Simulation summary

When rhombohedral KNbO3 (R3m) is calculated with PET-MAD-S 1.6 (machine-learned potential), the lowest q = 0 optical phonon frequency ν_opt (minus sign if imaginary) is 186.8 cm⁻¹.
When cubic SrTiO3 (Pm-3m) is calculated with PBEsol (remark: doubtful), the lowest q = 0 optical phonon frequency ν_opt (minus sign if imaginary) is -67.52 cm⁻¹.